DFT results

Calculations on Na4Br3F [Pm-3m] with MS2 (remark: doubtful: it includes the strain energy of another functional's geometry) yield an energy of mixing from NaF and NaBr in the Fm-3m structure of 128.9 meV/atom. With SCAN+rVV10, we obtain for Na2BrF [P4/mmm] (remark: doubtful: the cell and its end members may not have kept one structure) an energy of mixing from NaF and NaBr in the Fm-3m structure of 243.8 meV/atom. Calculations on Na4BrF3 [Pm-3m] with r2SCAN (remark: doubtful: the cell and its end members may not have kept one structure) yield an energy of mixing from NaF and NaBr in the Fm-3m structure of 229.1 meV/atom.